DFT results

formula & space group & system & theory & remark & result \\
\hline
monoclinic Ca2PuRu2 & No. 15 & - & r2SCAN & - & volume per atom 23.4 Å³ per atom \\
monoclinic LaMoO5(110) & No. 14 & - & r2SCAN & may be polar & surface energy 0.63 J/m^2 \\
Mo2GaC MAX phase & P63/mmc & (10-10) surface & r2SCAN & - & DFT-r2SCAN adsorption energy of atomic oxygen -0.90 eV; DFT-r2SCAN adsorption energy of atomic nitrogen -0.72 eV; E_ads(N) − E_ads(O) (r2SCAN) 0.172 eV \\
monoclinic Ba2O(OH)2 & No. 12 & - & r2SCAN & - & heat of formation -2.15 eV per atom \\
orthorhombic CsTl5Bi2 & No. 71 & - & r2SCAN & - & heat of formation -0.13 eV per atom \\
rhombohedral CaPb2TeO6 & No. 148 & - & r²SCAN+rVV10 & - & shear modulus μ 44 GPa; elastic modulus (E) 115 GPa \\
trigonal MnFe4Ga & No. 156 & - & r2SCAN & - & energy gain of the FM state over the most stable alternative spin configuration 31 meV per magnetic atom \\
orthorhombic Sc3As2(013) & No. 62 & - & RPBE & on (013), next to Sc & activation barrier E_a for NH3(ads) dissociation calculated with the RPBE functional 0.78 eV; RPBE transition-state energy for NH3 dissociation -0.119 eV; RPBE dissociative adsorption energy of NH3 (adjacent fragments) -2.86 eV \\
monoclinic Ga24Ge5O46(CO2) & No. 10 & - & r²SCANh & - & magnetic moment 0.00 Bohr magnetons per atom \\
Ta2NbRu & Fm-3m & - & r2SCAN & - & volume per atom 16.6 Å³ per atom \\
orthorhombic AgBi3 & No. 44 & - & r²SCAN+D4 & - & heat of formation 0.17 eV per atom \\
cubic Nb4Ge2C & No. 227 & - & r2SCAN & - & shear modulus μ 91 GPa; elastic modulus (E) 238 GPa \\
CsCl-type AuZn & - & neutral Vac_Zn defect & r²SCAN with the RPA's correction & - & V_Zn formation energy (RPA-corrected) 0.94 eV \\
orthorhombic BeGeN2 & No. 33 & neutral Vac_N defect & r2SCAN & - & M_tot(with vacancy) − M_tot(pristine) 1 μB \\
α-MnMoO4(010) & - & - & r²SCAN+U & - & surface energy 0.36 J/m^2 \\
Zr3Pt3Sb4 & I-43d & - & r2SCAN & - & magnetic moment 0.00 Bohr magnetons per atom \\